First-principles data

β-Si3N4 (space group P63/m), Si on N's site next to interstitial H, charge +1, spin 1/2, on the N site with 3 Si at a mean 1.74 Å, about Cs symmetry by PBEsol on HSE06 geometries (remark: this charge is never the stable one) => total spin population on the H atoms 0.00 electrons, total spin population on the N atoms 0.41 electrons, total spin population on the Si atoms 0.58 electrons
bixbyite In2O3 (space group Ia-3), interstitial H next to interstitial O, charge 0, spin 1/2, about C1 symmetry by r2SCAN on HSE06 geometries (remark: this charge is never the stable one) => total spin population on the H atoms 0.00 electrons, total spin population on the In atoms -0.02 electrons, total spin population on the O atoms 1.02 electrons
hafnium orthosilicate (HfSiO4) (space group I41/amd, #141), complex of a substitutional N impurity at the O site and an interstitial H atom, charge -1, spin 1/2, about C1 symmetry by DFT-HSE06 (remark: this charge is never the stable one) => total spin population on the H atoms 0.01 electrons, total spin population on the Hf atoms 0.69 electrons, total spin population on the N atoms 0.00 electrons, total spin population on the O atoms 0.25 electrons, total spin population on the Si atoms 0.04 electrons
hafnium dioxide (HfO2) (space group Pca21, #29), complex of an interstitial H atom and an O interstitial, charge 0, spin 1/2, about C1 symmetry by r2SCAN on HSE06 geometries (remark: this charge is never the stable one; the electron may be partly the host's own) => total spin population on the H atoms 0.00 electrons, total spin population on the Hf atoms -0.02 electrons, total spin population on the O atoms 1.02 electrons
A-lanthanum(III) oxide, complex of a missing O atom and an interstitial H atom, charge -2, spin 3/2, on the O site with 4 La at a mean 2.39 Å, about C3v symmetry by PBEsol on HSE06 geometries (remark: the ground state is unsure) => total spin population on the H atoms 0.29 electrons, total spin population on the La atoms 1.78 electrons, total spin population on the O atoms 0.93 electrons
alpha-quartz SiO2 (space group P3221), P on Si's site next to interstitial H, charge -1, spin 1/2, about C1 symmetry by PBEsol on HSE06 geometries (remark: this charge is never the stable one) => total spin population on the H atoms 0.13 electrons, total spin population on the O atoms 0.36 electrons, total spin population on the P atoms 0.47 electrons, total spin population on the Si atoms 0.03 electrons
ordered Hf0.5Zr0.5O2 (space group Pc, #7), interstitial H atom, polar orthorhombic phase, Hf and Zr in alternate (001) planes, charge 0, spin 1/2, about C1 symmetry by DD-PBE0 on HSE06 geometries (remark: this charge is never the stable one) => total spin population on the H atoms 0.21 electrons, total spin population on the Hf atoms 0.09 electrons, total spin population on the O atoms 0.27 electrons, total spin population on the Zr atoms 0.43 electrons
wurtzite ZnO (space group P63mc), vacancy of Zn next to interstitial H, charge 0, spin 1/2, about C1 symmetry by DFT-HSE06 => total spin population on the H atoms 0.00 electrons, total spin population on the O atoms 0.98 electrons, total spin population on the Zn atoms 0.02 electrons
sinoite (disilicon dinitride oxide), complex of a substitutional P impurity at the Si site and an interstitial H atom, charge +1, spin 1/2, about C1 symmetry by DFT-HSE06 (remark: this charge is never the stable one) => total spin population on the H atoms 0.86 electrons, total spin population on the N atoms 0.09 electrons, total spin population on the O atoms 0.05 electrons, total spin population on the P atoms 0.00 electrons, total spin population on the Si atoms 0.00 electrons
anatase (titania), complex of a substitutional N impurity at the O site and an interstitial H atom, charge +1, spin 1/2, about Cs symmetry by r2SCAN on HSE06 geometries (remark: this charge is never the stable one) => total spin population on the H atoms 0.05 electrons, total spin population on the N atoms 0.75 electrons, total spin population on the O atoms 0.24 electrons, total spin population on the Ti atoms -0.04 electrons
diamond cubic elemental silicon, complex of substitutional Sn and an interstitial H atom, charge 0, spin 1/2, about C3v symmetry by DD-PBE0 on HSE06 geometries (remark: this charge is never the stable one; sensitive to the k-mesh) => total spin population on the H atoms 0.06 electrons, total spin population on the Si atoms 0.69 electrons, total spin population on the Sn atoms 0.24 electrons